Calculated properties

Mo2Co3Si (P63/mmc)
functional: DFT-r2SCAN
⟨q_Bader⟩(Mo): 0.61 e
⟨q_Bader⟩(Co): -0.44 e
⟨q_Bader⟩(Si): 0.10 e